Q: What does r2SCAN give for heazlewoodite-type trinickel diselenide?
A: The relative increase in electrical resistivity with temperature at 300 K is 0.37 % per K, the specific electrical resistance at 77 K is 2.2 μΩ-cm, the 8 nm wire resistivity at 300 K along the best of three axes is 35 μΩ-cm, the electronic mean free path λ at T = 300 K weighted by contribution to the current is 12 nm, the Drude scattering time τ at 300 K is 27 fs and the electron thermal conductivity k_e at 300 K (WF law) is 44 W m-1 K-1.